r²SCAN predicts that orthorhombic Ga1 Pt1 Tb1 (#62) has a platinum electric field gradient (Vzz) of 28.8 ×10²¹ V/m² and a η of the EFG at Pt of 0.31. r2SCAN with HSE06 band edges predicts that Fe on Hf's site in HfO2 (Pca21) (in the growth that favours it most) has a formation energy at the VBM for charge state +4 of 0.24 eV, a formation energy at the VBM for charge state +3 of -0.10 eV, a formation energy at the VBM for charge state +1 of 0.67 eV, a formation energy at the VBM for charge state 0 of 1.88 eV, a formation energy at the VBM for charge state -1 of 3.31 eV and a formation energy at the VBM for charge state -2 of 7.06 eV. HSE06 gives As on C's site next to P on C's site in C (Fd-3m) (remark: As_C–P_C(-1) is lower with its parts further apart) a defect magnetic moment μ in the q = -1 state of 1 μ_B. r2SCAN+rVV10 with HSE06 band edges predicts that a WTeSe/Bi2Se3 van der Waals heterostructure (remark: unreliable, as it has next to no gap) has a conduction band discontinuity ΔEc (positive if higher in WTeSe) of 1.498 eV. r2SCAN + spin-orbit coupling gives tetragonal Mg2 Ni9 V1 (#123) a magnetic anisotropy energy density of 0.082 MJ/m³ and an anisotropy energy E_ani of 0.017 meV per magnetic atom. r2SCAN+rVV10 with HSE06 band edges gives P-3m1 BaMg2Sb2(0001) on R-3 Ba2BiSbO6(0001) (remark: this method missed its lab check) a conduction band discontinuity ΔEc (positive if higher in BaMg2Sb2) of 0.07 eV. r²SCAN gives ScGaS3 (Pnma) a polaron mass for electrons of 2.5 m_0, a Fröhlich polaron coupling constant for holes of 1.81, a h⁺ polaron binding energy of 80 meV and an effective mass of the hole polaron of 1.9 m_0. r2SCAN+rVV10 with HSE06 band edges gives the point defect Ge_Ga in monoclinic Ba2 Ga1 Ge1 N1 (#11) (at the defect's most favorable μ limit) (remark: further charges may be stable) a formation energy at the VBM for charge state +1 of -0.07 eV and a formation energy at the VBM for charge state 0 of 0.30 eV.